When interstitial Cr (Cr_i) in c-boron monoarsenide is calculated with r2SCAN, the QTAIM charge of the Cr atom with the defect in the +2 charge state is 0.96 e, the QTAIM charge of the Cr atom with the defect in the +1 charge state is 0.76 e and the QTAIM charge of the Cr atom with the defect in the 0 charge state is 0.64 e.
When interstitial Cr in ZnTe [F-43m] is calculated with r²SCAN+rVV10, the QTAIM charge of the Cr atom with the defect in the +2 charge state is 0.95 e and the QTAIM charge of the Cr atom with the defect in the +1 charge state is 0.76 e.
When interstitial Cr (Cr_i) in wurtzite aluminium nitride [P6_3mc] is calculated with r2SCAN, the QTAIM charge of the Cr atom with the defect in the +3 charge state is 1.41 e, the QTAIM charge of the Cr atom with the defect in the +2 charge state is 0.95 e, the QTAIM charge of the Cr atom with the defect in the +1 charge state is 0.45 e and the QTAIM charge of the Cr atom with the defect in the 0 charge state is -0.10 e.